Calculated properties

SrCa7Mn6Ti2O23 (No. 1) | r²SCAN+U | maximum ρλ over the transport axes 104 ×10⁻¹⁶ Ω m² | current spin polarization 100 %